First-principles data

| Crystal | Symmetry | System | Theory | Remark | Result |
|---|---|---|---|---|---|
| monoclinic hafnia | P21/c | Hf-site Ni (Ni_Hf), charge -1, spin 1/2, about C1 symmetry, nucleus: O with 3 Hf at 2.09 to 2.20 Å and 1 Ni at 2.16 Å, 2.16 Å from the atom with the most spin | r²SCAN on HSE06 geometries | the ground state is unsure | quadrupole coupling eQVzz/h of ¹⁷O -1.75 MHz; net spin on the atom (in its Voronoi cell) 0.066 electrons |
| quartz (silica) | P3221 | N-Mg pair (N_O–Mg_Si), charge +2, spin 1/2, about C1 symmetry, nucleus: O with 2 Si at 1.60 to 1.63 Å, 3.7 Å from the atom with the most spin | r²SCAN on HSE06 geometries | - | quadrupole coupling eQVzz/h of ¹⁷O -5.31 MHz; net spin on the atom (in its Voronoi cell) 0.001 electrons |
| IGZO | P2/m | O-Si pair (O_i–Si_Ga), Ga and Zn ordered in rows, charge 0, spin 1/2, about C1 symmetry, nucleus: O with 2 Ga at 1.86 to 2.10 Å and 2 Zn at 1.93 to 2.01 Å, 4.61 Å from the atom with the most spin | r²SCAN on HSE06 geometries | this charge is never the stable one | quadrupole coupling eQVzz/h of ¹⁷O -2.00 MHz; net spin on the atom (in its Voronoi cell) 0.027 electrons |
| MgO | Fm-3m | C on O's site, charge -1, spin 1/2, about D3d symmetry, nucleus: O with 6 Mg at 2.04 to 2.14 Å, 3.07 Å from the atom with the most spin, mean of 6 alike | r²SCAN on HSE06 geometries | - | quadrupole coupling eQVzz/h of ¹⁷O 0.88 MHz; net spin on the atom (in its Voronoi cell) -0.002 electrons |
| monoclinic zirconium dioxide | - | H-vacancy pair (H_i–V_O), charge -2, spin 1/2, on the O site with 4 Zr at a mean 2.21 Å, about C1 symmetry, nucleus: O with 4 Zr at 2.10 to 2.31 Å and 1 H at 2.27 Å, 4.05 Å from the atom with the most spin | HSE06 | the sign means little, as η is near 1 | quadrupole coupling eQVzz/h of ¹⁷O -0.79 MHz; field-gradient asymmetry η 0.91 |
| sapphire (aluminum oxide) | - | Al-site P (P_Al), charge -3, spin 1/2, about C1 symmetry, nucleus: O with 3 Al at 1.78 to 1.92 Å and 1 P at 1.94 Å, 1.94 Å from the atom with the most spin | r²SCAN on HSE06 geometries | this charge is never the stable one | quadrupole coupling eQVzz/h of ¹⁷O -1.51 MHz; net spin on the atom (in its Voronoi cell) 0.058 electrons |
| hafnium silicate | I41/amd | O-site F (F_O), charge 0, spin 1/2, about Cs symmetry, nucleus: O with 1 Si at 1.61 Å and 2 Hf at 2.17 Å, 1.61 Å from the atom with the most spin | r²SCAN on HSE06 geometries | this charge is never the stable one; the sign means little, as η is near 1 | quadrupole coupling eQVzz/h of ¹⁷O 2.49 MHz |
| sinoite (disilicon dinitride oxide) | - | vacancy-N pair (V_O–N_O), charge +2, spin 1/2, about Cs symmetry, nucleus: O with 2 Si at 1.61 to 1.63 Å, 5.18 Å from the atom with the most spin, mean of 2 alike | r²SCAN on HSE06 geometries | - | quadrupole coupling eQVzz/h of ¹⁷O -5.00 MHz; net spin on the atom (in its Voronoi cell) 0.003 electrons |
| ordered Hf0.5Zr0.5O2 | Pc | Hf-site Ga (Ga_Hf), polar orthorhombic phase, Hf and Zr in alternate (001) planes, charge -2, spin 1/2, about C1 symmetry, nucleus: O with 1 Ga at 1.96 Å, 1 Hf at 2.07 Å and 1 Zr at 2.09 Å, 1.96 Å from the atom with the most spin | r²SCAN on HSE06 geometries | this charge is never the stable one; the sign means little, as η is near 1 | quadrupole coupling eQVzz/h of ¹⁷O -2.42 MHz |
| anatase titanium dioxide | I41/amd | Ti-site Fe (Fe_Ti), charge 0, spin 2, about D2d symmetry, nucleus: O with 1 Fe at 1.83 Å and 2 Ti at 2.01 Å, 1.83 Å from the atom with the most spin, mean of 2 alike | r²SCAN on HSE06 geometries | - | quadrupole coupling eQVzz/h of ¹⁷O -4.01 MHz; net spin on the atom (in its Voronoi cell) 0.045 electrons |
| rutile SnO2 | P42/mnm | N on O's site next to interstitial H, charge +1, spin 1/2, about Cs symmetry, nucleus: O with 3 Sn at 2.05 to 2.09 Å, 2.9 Å from the atom with the most spin, mean of 2 alike | r²SCAN on HSE06 geometries | a lower, rearranged state exists | quadrupole coupling eQVzz/h of ¹⁷O 6.28 MHz; net spin on the atom (in its Voronoi cell) 0.016 electrons |
| B4 zinc oxide | - | Zn-site Ru (Ru_Zn), charge +3, spin 1/2, about Cs symmetry, nucleus: O with 1 Ru at 1.77 Å and 2 Zn at 2.17 Å, 1.77 Å from the atom with the most spin | DD-PBE0 on HSE06 geometries | the sign means little, as η is near 1 | quadrupole coupling eQVzz/h of ¹⁷O -4.38 MHz |